Computed values

Crystal	Case	Method	Equilibrium length of the product's newly created C-Ga bond [Å]	Equilibrium length of the product's newly created H-N bond [Å]
clean GaN(112̄0) slab	reaction C3H8(g) → CH(CH3)2* + H* (dissociative adsorption; CH(CH3)2 goes to the Ga atom and H to the N atom) at two bonded surface atoms (bare Ga and bare N), in-plane supercell area of 1.14 nm²	r²SCAN+rVV10	1.99	1.02